Crystal & Space group & Case & Method & Defect formation enthalpy ΔH$_f$ [eV] \\
\hline
Sc$_4$PdNi$_2$Cu intermetallic & R$\bar{3}$m & neutral copper-on-scandium antisite defect (next to 3 Cu, 4 Ni and 1 Pd), 32-atom supercell, referenced to the pure elements & PET-OMat-S (machine-learned potential) & 1.12 \\
Sc$_3$Sb$_2$Te & P6$_3$/mmc & neutral tellurium monovacancy, 48-atom supercell, referenced to the pure elements & MACE-MPA-0 (machine-learned potential) & 3.89 \\
K$_8$Na$_3$Tl$_{13}$ intermetallic & R$\bar{3}$m & neutral thallium monovacancy (next to 5 K, 1 Na and 6 Tl), 24-atom supercell, referenced to the pure elements & r2SCAN meta-GGA & 1.11 \\
MgAuCu2 & P4/mmm & neutral Mg-on-Au antisite defect (Mg_Au), 32-atom cell, from the pure elements & PET-MAD-S 1.6 (machine-learned potential) & 0.91 \\